First-principles data

| Formula | Space group | Theory | Result |
|---|---|---|---|
| ScAlN2 | C2/m | PBEsol | mean nearest-neighbour (NN) distance of aluminum for a coordination number of 4 1.985 Å; mean nearest-neighbour (NN) distance of scandium for a coordination number of 4 2.113 Å |
| AlB2P3 | Imm2 | PBEsol | mean nearest-neighbour (NN) distance of aluminum for a coordination number of 4 2.319 Å |